DFT results

Within HSE06, a neutral yttrium vacancy defect in Y3ScO (Pm-3m) (35-atom supercell, elemental reference states) (remark: doubtful: it includes the strain energy of another functional's geometry) is found to have a defect formation energy of 1.8 eV. Within r²SCAN, a neutral antimony vacancy defect (next to 2 Al and 2 Ga) in ordered Ga0.5Al0.5Sb (P-4m2) (48-atom supercell, elemental reference states) is found to have a defect formation energy of 3.6 eV. A neutral Sn vacancy (site 5 of 5) in Mg3Sn5O8 (Pm) (32-atom cell, from the pure elements) was studied in rVV10, where its defect formation energy equals 2.2 eV. A neutral rhodium vacancy defect in AgRhGeS4 (Imma) (28-atom supercell, elemental reference states) was studied in r²SCAN, where its defect formation energy equals 4.7 eV.